{"compound": "monoclinic W2MoS6", "space_group": "Cm", "system": "freestanding sheet, 1 ML", "method": "PBE+D3(BJ)", "cleaving energy [J/m^2]": 0.54}
{"compound": "alpha-PtO2", "space_group": "P6_3mc", "system": "freestanding sheet, 3L", "method": "PBE+D3(BJ)", "cleaving energy [J/m^2]": 0.48}
{"compound": "hexagonal BP", "space_group": "P-6m2", "system": "freestanding sheet, 3L", "method": "optB86b-vdW", "cleaving energy [J/m^2]": 0.41}
{"compound": "hexagonal WS2", "space_group": "P6_3/mmc", "system": "freestanding sheet, 2L", "method": "rVV10", "cleaving energy [J/m^2]": 0.49}
{"compound": "tetragonal CuSe", "space_group": "P4/nmm", "system": "freestanding sheet, 2L", "method": "PBE+D3(BJ)", "cleaving energy [J/m^2]": 0.78}
{"compound": "trigonal Pt3Se4Te2", "space_group": "P3m1", "system": "freestanding sheet, 1 ML", "method": "PBE+D3(BJ)", "cleaving energy [J/m^2]": 0.82}
{"compound": "rhombohedral La2TeI2", "space_group": "R-3m", "system": "freestanding sheet, 2L", "method": "vdW-DF-cx", "cleaving energy [J/m^2]": 0.28}
{"compound": "1T'-MoTe2", "system": "freestanding sheet, 2L", "method": "PBE+D3(BJ)", "cleaving energy [J/m^2]": 0.62}
{"compound": "Sb2Se3", "space_group": "Pnma", "system": "sheet, 1 layer", "method": "PET-OMat-S+D3(BJ) (machine-learned potential)", "cleaving energy [J/m^2]": 0.53}
{"compound": "rhombohedral Bi2Te3", "space_group": "R-3m", "system": "freestanding sheet, 2L", "method": "PBE+D3(BJ)", "cleaving energy [J/m^2]": 0.47}
{"compound": "WSSe", "space_group": "P3m1", "system": "sheet, 2 layers", "method": "PBE+D3(BJ)", "cleaving energy [J/m^2]": 0.63}
{"compound": "2H-TaS2", "system": "freestanding sheet, 2L", "method": "PBE+D3(BJ)", "cleaving energy [J/m^2]": 0.59}